a-GaZnO (Ga:Zn = 1:1), Ga atom (bonded to 4 O; 3.86 Å from the defect) at an O vacancy holding two H (charge +2; as one H on metal and a hydroxyl; the missing O was bonded to 2 Ga and 1 Zn; nearest metals Ga at 1.7 Å, Ga at 2.1 Å, Zn at 2.2 Å, Zn at 3.3 Å and Zn at 3.5 Å)
functional: DFT-r2SCAN
remark: not checked against measurements; a learned potential made the glass; without the cell's charged background, about 0.2 eV higher per unit of positive charge; with the core hole its sign may differ
Ga 1s BE shift (initial state only) vs. mean Ga BE of the defect-free film: 0.26 eV
initial-state chemical shift of the Ga 1s XPS binding energy from the same atom's defect-free value: -0.09 eV

amorphous InGaZnO4 of low density (5.53 g/cm³), Ga atom (bonded to 5 O; 3.52 Å from the defect) at an O vacancy holding two H (charge +2; as one H on metal and a hydroxyl; the missing O was bonded to 1 In and 2 Ga; nearest metals Ga at 1.7 Å, In at 2.2 Å, Ga at 2.5 Å, Zn at 3.0 Å and Ga at 3.5 Å)
functional: DFT-r2SCAN
remark: not checked against measurements; a learned potential made the glass; without the cell's charged background, about 0.2 eV higher per unit of positive charge; with the core hole its sign may differ
Ga 1s BE shift (initial state only) vs. mean Ga BE of the defect-free film: 0.51 eV
initial-state chemical shift of the Ga 1s XPS binding energy from the same atom's defect-free value: 0.08 eV

amorphous Ga2O3, Ga atom (bonded to 5 O; 3.39 Å from the defect) at an O vacancy holding one H (charge +1; as H on metal; the missing O was bonded to 3 Ga; nearest metals Ga at 1.9 Å, Ga at 2.2 Å, Ga at 2.3 Å, Ga at 3.3 Å and Ga at 3.7 Å)
functional: DFT-r2SCAN
remark: not checked against measurements; a learned potential made the glass; without the cell's charged background, about 0.2 eV higher per unit of positive charge; with the core hole its sign may differ
Ga 1s BE shift (initial state only) vs. mean Ga BE of the defect-free film: 0.22 eV
initial-state chemical shift of the Ga 1s XPS binding energy from the same atom's defect-free value: -0.08 eV

a-InGaO (In:Ga = 1:2), Ga atom (bonded to 5 O; 3.31 Å from the defect) at interstitial H (charge -1; as H on metal; nearest metals Ga at 1.5 Å, Ga at 2.1 Å, In at 2.8 Å, Ga at 2.8 Å and In at 2.9 Å)
functional: DFT-r2SCAN
remark: not checked against measurements; a learned potential made the glass; usually not the lowest form at this charge; without the cell's charged background, about 0.2 eV higher per unit of positive charge; with the core hole its sign may differ
Ga 1s BE shift (initial state only) vs. mean Ga BE of the defect-free film: -0.41 eV
initial-state chemical shift of the Ga 1s XPS binding energy from the same atom's defect-free value: -0.12 eV

amorphous In-Ga-Zn oxide (In:Ga:Zn = 1:1:2), Ga atom (bonded to 4 O; 3.21 Å from the defect) at interstitial H (charge -1; as H on metal; nearest metals Ga at 1.6 Å, Zn at 1.9 Å, Zn at 2.3 Å, In at 3.0 Å and Zn at 3.2 Å)
functional: DFT-r2SCAN
remark: not checked against measurements; a learned potential made the glass; usually not the lowest form at this charge; includes a lasting rearrangement of the glass; without the cell's charged background, about 0.2 eV higher per unit of positive charge; with the core hole its sign may differ
Ga 1s BE shift (initial state only) vs. mean Ga BE of the defect-free film: 0.03 eV
initial-state chemical shift of the Ga 1s XPS binding energy from the same atom's defect-free value: -0.09 eV

a-InGaO (In:Ga = 1:1), Ga atom (bonded to 4 O; 3.78 Å from the defect) at an O vacancy holding one H (charge +1; as H on metal; the missing O was bonded to 3 In; nearest metals In at 2.0 Å, In at 2.2 Å, In at 2.5 Å, Ga at 3.4 Å and In at 3.4 Å)
functional: DFT-r2SCAN
remark: not checked against measurements; a learned potential made the glass; without the cell's charged background, about 0.2 eV higher per unit of positive charge; with the core hole its sign may differ
Ga 1s BE shift (initial state only) vs. mean Ga BE of the defect-free film: 0.22 eV
initial-state chemical shift of the Ga 1s XPS binding energy from the same atom's defect-free value: 0.07 eV

a-In–Ga–Zn–O with cation ratio In:Ga:Zn = 1:2:1, Ga atom (bonded to 4 O; 3.33 Å from the defect) at an O vacancy (charge 0; the missing O was bonded to 2 Ga and 1 Zn; nearest metals Zn at 1.6 Å, Ga at 1.6 Å, Ga at 1.6 Å, Ga at 3.1 Å and Ga at 3.3 Å)
functional: DFT-r2SCAN
remark: not checked against measurements; a learned potential made the glass; with the core hole its sign may differ
Ga 1s BE shift (initial state only) vs. mean Ga BE of the defect-free film: 0.14 eV
initial-state chemical shift of the Ga 1s XPS binding energy from the same atom's defect-free value: -0.12 eV

a-In–Ga–Zn–O with cation ratio In:Ga:Zn = 2:1:3, Ga atom (neighbours O at 1.89, 1.90, 2.02 and 2.02 Å; H at 1.68 Å; nearest metal Zn at 2.72 Å; 1.68 Å from the defect) at interstitial H (charge -1; as H on metal; nearest metals Ga at 1.7 Å, Zn at 2.0 Å, Zn at 2.4 Å, Zn at 2.8 Å and Zn at 3.2 Å)
functional: DFT-r2SCAN
remark: not checked against measurements; a learned potential made the glass; usually not the lowest form at this charge; without the cell's charged background, about 0.2 eV higher per unit of positive charge; with the core hole its sign may differ
Ga 1s BE shift (initial state only) vs. mean Ga BE of the defect-free film: -0.23 eV
initial-state chemical shift of the Ga 1s XPS binding energy from the same atom's defect-free value: -0.14 eV

a-In–Ga–Zn–O with cation ratio In:Ga:Zn = 1:3:2, Ga atom (neighbours O at 1.86, 1.87, 1.92 and 1.96 Å; nearest metal Ga at 2.87 Å; 2.26 Å from the defect) at an O vacancy (charge +2; the missing O was bonded to 1 In and 2 Ga; nearest metals Ga at 2.3 Å, In at 2.3 Å, Ga at 2.8 Å, Ga at 3.2 Å and Ga at 3.2 Å)
functional: DFT-r2SCAN
remark: not checked against measurements; a learned potential made the glass; without the cell's charged background, about 0.2 eV higher per unit of positive charge; with the core hole its sign may differ
Ga 1s BE shift (initial state only) vs. mean Ga BE of the defect-free film: 0.96 eV
initial-state chemical shift of the Ga 1s XPS binding energy from the same atom's defect-free value: 0.95 eV

a-In–Ga–Zn–O with cation ratio In:Ga:Zn = 4:2:3, Ga atom (bonded to 4 O; 3.96 Å from the defect) at interstitial H (charge -1; as H on metal; nearest metals In at 1.9 Å, In at 2.1 Å, In at 3.0 Å, Zn at 3.3 Å and Ga at 3.6 Å)
functional: DFT-r2SCAN
remark: not checked against measurements; a learned potential made the glass; usually not the lowest form at this charge; without the cell's charged background, about 0.2 eV higher per unit of positive charge; with the core hole its sign may differ
Ga 1s BE shift (initial state only) vs. mean Ga BE of the defect-free film: 0.29 eV
initial-state chemical shift of the Ga 1s XPS binding energy from the same atom's defect-free value: -0.06 eV

a-In–Ga–Zn–O with cation ratio In:Ga:Zn = 2:3:1, Ga atom (bonded to 4 O; 3.11 Å from the defect) at interstitial H (charge +1; as a hydroxyl; nearest metals In at 2.7 Å, In at 2.8 Å, In at 2.9 Å, In at 2.9 Å and In at 3.0 Å)
functional: DFT-r2SCAN
remark: not checked against measurements; a learned potential made the glass; without the cell's charged background, about 0.2 eV higher per unit of positive charge; with the core hole its sign may differ
Ga 1s BE shift (initial state only) vs. mean Ga BE of the defect-free film: -0.01 eV
initial-state chemical shift of the Ga 1s XPS binding energy from the same atom's defect-free value: 0.14 eV

amorphous In-Ga oxide (In:Ga = 1:5), Ga atom (bonded to 5 O and 1 H; to 6 O without the defect; 1.98 Å from the defect) at an O vacancy holding one H (charge -1; as H on metal; the missing O was bonded to 3 Ga; nearest metals Ga at 1.9 Å, Ga at 2.0 Å, Ga at 2.6 Å, Ga at 3.2 Å and Ga at 3.4 Å)
functional: DFT-r2SCAN
remark: not checked against measurements; a learned potential made the glass; metals trap two of the electrons, and in HSE06 such forms are almost never as stable as charge +1; without the cell's charged background, about 0.2 eV higher per unit of positive charge; with the core hole its sign may differ
Ga 1s BE shift (initial state only) vs. mean Ga BE of the defect-free film: -0.50 eV
initial-state chemical shift of the Ga 1s XPS binding energy from the same atom's defect-free value: -0.10 eV

a-InGaO (In:Ga = 3:1), Ga atom (bonded to 4 O; 3.74 Å from the defect) at an O vacancy (charge +2; the missing O was bonded to 4 In; nearest metals In at 2.3 Å, In at 2.3 Å, In at 2.5 Å, In at 3.0 Å and In at 3.2 Å)
functional: DFT-r2SCAN
remark: not checked against measurements; a learned potential made the glass; includes a lasting rearrangement of the glass; without the cell's charged background, about 0.2 eV higher per unit of positive charge; with the core hole its sign may differ
Ga 1s BE shift (initial state only) vs. mean Ga BE of the defect-free film: 0.18 eV
initial-state chemical shift of the Ga 1s XPS binding energy from the same atom's defect-free value: 0.38 eV

a-In–Ga–Zn–O with cation ratio In:Ga:Zn = 3:2:1, Ga atom (bonded to 4 O; 3.20 Å from the defect) at an O vacancy holding two H (charge +2; as one H on metal and a hydroxyl; the missing O was bonded to 2 In and 1 Zn; nearest metals In at 1.9 Å, Zn at 2.3 Å, In at 2.6 Å, Ga at 2.9 Å and Ga at 3.3 Å)
functional: DFT-r2SCAN
remark: not checked against measurements; a learned potential made the glass; without the cell's charged background, about 0.2 eV higher per unit of positive charge; with the core hole its sign may differ
Ga 1s BE shift (initial state only) vs. mean Ga BE of the defect-free film: -0.28 eV
initial-state chemical shift of the Ga 1s XPS binding energy from the same atom's defect-free value: 0.38 eV

amorphous In-Ga-Zn oxide (In:Ga:Zn = 2:1:1), Ga atom (bonded to 5 O; 2.60 Å from the defect) at interstitial H (charge -1; as a hydroxyl; nearest metals Ga at 2.4 Å, Zn at 2.6 Å, Ga at 2.6 Å, Ga at 2.6 Å and In at 2.9 Å)
functional: DFT-r2SCAN
remark: not checked against measurements; a learned potential made the glass; the structure isn't a minimum in HSE06; metals trap two of the electrons, and in HSE06 such forms are almost never as stable as charge +1; includes a lasting rearrangement of the glass; without the cell's charged background, about 0.2 eV higher per unit of positive charge; with the core hole its sign may differ
Ga 1s BE shift (initial state only) vs. mean Ga BE of the defect-free film: -0.10 eV
initial-state chemical shift of the Ga 1s XPS binding energy from the same atom's defect-free value: -0.24 eV

amorphous In-Ga-Zn oxide (In:Ga:Zn = 1:4:1), Ga atom (bonded to 4 O; 2.67 Å from the defect) at interstitial H (charge -1; as H on metal; nearest metals Ga at 1.6 Å, Zn at 2.5 Å, Ga at 2.7 Å, In at 2.9 Å and In at 3.3 Å)
functional: DFT-r2SCAN
remark: not checked against measurements; a learned potential made the glass; usually not the lowest form at this charge; without the cell's charged background, about 0.2 eV higher per unit of positive charge; with the core hole its sign may differ
Ga 1s BE shift (initial state only) vs. mean Ga BE of the defect-free film: 0.03 eV
initial-state chemical shift of the Ga 1s XPS binding energy from the same atom's defect-free value: -0.22 eV